First-principles data

An Y_Yb center in YbPdCu4 (#216) (substitution level 1/4) was studied in SOGGA11, where its substitution energy equals -0.5 eV.
A Se_O center in Ba2LaTaO6 (#148) (substitution level 1/18) was studied in r2SCAN, where its substitution energy equals 3.5 eV.
An I_Se center in Cu2HgSiSe2Te2 (#5) (substitution level 1/8) was studied in GAM (remark: doubtful), where its substitution energy equals 0.5 eV.
Within MACE-MPA-0 (machine-learned potential), a Mg_Nb center in rock-salt niobium monocarbide (#225) (substitution level 1/16) is found to have a substitution energy of 1.4 eV.